Simulation summary

crystal & space group & theory & structural energy difference relative to the P41212 form [meV per atom] \\
\hline
SiO2 & I41/amd & DFT-PBE & 113.3 \\